VTi₃C₃N [R3m], arsenic substituting for nitrogen, 1 in 4 / r²SCAN / substitution energy 5.17 eV
CoPtNi₂ [I4̄m2], neutral nitrogen in an interstitial position, 32-atom cell / r2SCAN+rVV10 / density of states within about 0.4 eV of the Fermi level 0.936 states/eV per atom / spin polarisation near the Fermi level -65.40 % / largest spin moment on one atom 2.100 μB
Ba₃NiRu₂Ir₃Sb₄As₂ [C2] / HSE (remark: doubtful: it includes the strain energy of another functional's geometry) / energy of formation -0.64 eV per atom
Nb4CrN5 [I4/m], (100) surface, 10.3 Å film / r²SCAN (remark: doubtful) / density of states within about 0.2 eV of the Fermi level 0.327 states/eV per atom